Computed values

compound; space group; system; functional; ionization potential [eV]
wurtzite AlP; P63mc; (10-10) surface, 16.7 Å film; MS2; 5.9